Calculated properties

ZnTe (F-43m) with Br on 3.12% of the Te sites (5.6×10²⁰ cm⁻³), periodic array of neutral dopants, at the undoped r2SCAN+rVV10 lattice, no spin-orbit coupling by HSE06 on r²SCAN geometries (remark: not checked against measurements) → energy shift on doping of the lowest component of the split conduction band minimum -0.241 eV, Bloch spectral weight of the lowest-lying level of the split CB edge 74 %, energy shift on doping of the second-lowest component of the split conduction band minimum 0.200 eV, unfolded spectral weight of the second-lowest component of the split conduction band minimum 24 %